formula & case & method & remark & initial-state contribution to the O 1s binding energy shift from the average over O atoms in the defect-free film [eV] & ΔE_B(O 1s, initial state) with respect to the same site in the defect-free cell [eV] \\
\hline
amorphous InGaZnO4 of low density (5.53 g/cm³) & O atom (bonded to 1 In, 1 Ga and 1 Zn; to 1 In, 1 Ga and 2 Zn without the defect; 2.59 Å from the defect) at an O vacancy (charge +2; the missing O was bonded to 3 In and 1 Zn; nearest metals In at 2.2 Å, In at 2.4 Å, In at 2.8 Å, In at 3.3 Å and Zn at 3.5 Å) & DFT-r2SCAN & not checked against measurements; a learned potential made the glass; includes a lasting rearrangement of the glass; without the cell's charged background, about 0.2 eV higher per unit of positive charge; with the core hole its sign may differ & -0.05 & 0.03 \\